r2SCAN meta-GGA gives antifluorite dipotassium hexachlororhenate a hole mass (harmonic mean over directions) of 1.818 m_e and a largest spin moment on one atom of 2.472 μB. As measured, it has an ordered moment of 2.6 μB (for Re, 4.2 K).
r2SCAN meta-GGA gives Al4NiCo2Ir (space group No. 47) ((001)-plane biaxial strain: -2.25%) (remark: doubtful) an energy relative to the unstrained cell of 10.91 meV/atom and a mean in-plane stress, positive in tension of -6.116 GPa.
SevenNet-l3i5 (machine-learned potential) gives ordered Ge0.25Si0.75 (space group No. 156) (under 0.5 GPa pressure) a lowest optical phonon at the zone centre (negative if imaginary) of 107.6 cm⁻¹.
Stillinger-Weber (force field) predicts that Cd2Hg2S3Se (space group P3m1) (+2% biaxial strain in the (10-10) plane, other dimensions held) has a lowest optical phonon at the zone centre (negative if imaginary) of 43.27 cm⁻¹.
DFT-LDA gives VGaAg2Te4 (space group No. 82) a density of 6.195 g/cm³, a mean distance to the nearest neighbour of 2.603 Å, a lattice constant a of 6.129 Å, a lattice constant c of 12.09 Å and a mean distance from the V site to its 4 nearest neighbours of 2.563 Å.
DFT (PBEsol) gives AlB2-type YB2 (space group P6/mmm) (-2% biaxial strain in the (0001) plane) a density of states within about 0.2 eV of the Fermi level of 0.353 states/eV per atom and a mean Fermi velocity of 5.925 10⁵ m/s.
HSEsol predicts that an ultrathin sheet of ordered Sn0.5Ge0.5Bi2Te4 (uniaxial strain ε_yy = +2%, y in-plane and ⊥ shortest lattice vector) (remark: doubtful) has an electron affinity of 5.1 eV.
DFT (PBEsol) predicts that an ultrathin sheet of copper monobromide (lattice fixed to that of CuI) has an ionization potential of 5.2 eV.